First-principles data

| Formula | Space group | Functional | Result | lab value |
|---|---|---|---|---|
| Ho3Ru2Pt | P-3m1 | PBEsol | calculated density 13.07 g/cc; density of states at the Fermi level 0.37 per eV per atom | - |
| Ba2AuAl | P21/m | r²SCAN | calculated density 5.81 g/cc; signed distance to the hull of all other phases (positive above) 39 meV/atom; E_coh per atom 3.27 eV atom⁻¹; density of states at the Fermi level 0.64 per eV per atom | - |
| Ca2BiF | P21/c | r²SCAN+rVV10 | calculated density 4.88 g/cc; signed distance to the hull of all other phases (positive above) 101 meV/atom; E_coh per atom 4.15 eV atom⁻¹ | - |
| ThO(TeO3) | P21/c | r²SCAN+D4 | calculated density 7.66 g/cc; signed distance to the hull of all other phases (positive above) 52 meV/atom | - |
| Sr3IrC | Cmcm | r²SCAN+rVV10 | calculated density 4.45 g/cc; E_coh per atom 4.38 eV atom⁻¹ | - |
| ThZrIr2Sb2 | P21/m | r²SCAN+D4 | calculated density 12.46 g/cc; signed distance to the hull of all other phases (positive above) 207 meV/atom; density of states at the Fermi level 0.29 per eV per atom | - |
| SrAl2SiC3 | P42/mmc | r²SCAN | calculated density 3.79 g/cc; signed distance to the hull of all other phases (positive above) 133 meV/atom; E_coh per atom 5.35 eV atom⁻¹ | - |
| barium selenite | P21/m | r²SCAN | calculated density 5.02 g/cc; signed distance to the hull of all other phases (positive above) -140 meV/atom; E_coh per atom 4.68 eV atom⁻¹ | - |
| Ir3Ga | Pm-3m | r²SCAN | calculated density 18.86 g/cc; signed distance to the hull of all other phases (positive above) 170 meV/atom; E_coh per atom 6.10 eV atom⁻¹; density of states at the Fermi level 1.16 per eV per atom | - |
| HgAl2Te4 | I-4 | r²SCAN+rVV10 | calculated density 5.65 g/cc; signed distance to the hull of all other phases (positive above) -28 meV/atom; E_coh per atom 3.06 eV atom⁻¹ | density = 5.81 g/cm³ (defect chalcopyrite, structure assignment marked uncertain) |
| Cs2EuBr4 | I4/mmm | r²SCAN+rVV10 | calculated density 4.02 g/cc; signed distance to the hull of all other phases (positive above) 41 meV/atom; E_coh per atom 3.56 eV atom⁻¹ | - |
| PrPd2Ga | Pnma | r²SCAN | calculated density 9.05 g/cc; signed distance to the hull of all other phases (positive above) -19 meV/atom; density of states at the Fermi level 0.46 per eV per atom | - |
| SrRu2As2 | I4/mmm | PBE | calculated density 7.27 g/cc; E_coh per atom 4.87 eV atom⁻¹; density of states at the Fermi level 0.35 per eV per atom | - |
| LuCuGa3 | Cmcm | r²SCAN | calculated density 8.70 g/cc; signed distance to the hull of all other phases (positive above) 7 meV/atom; E_coh per atom 3.79 eV atom⁻¹; density of states at the Fermi level 0.18 per eV per atom | - |
| Rh6BeSn5B | P-62m | r²SCAN | calculated density 9.67 g/cc; signed distance to the hull of all other phases (positive above) -18 meV/atom; E_coh per atom 5.05 eV atom⁻¹; density of states at the Fermi level 0.29 per eV per atom | - |
| Ca5Pt2Sb | I4/mcm | r²SCAN | calculated density 5.38 g/cc; signed distance to the hull of all other phases (positive above) 12 meV/atom; E_coh per atom 4.01 eV atom⁻¹; density of states at the Fermi level 0.55 per eV per atom | - |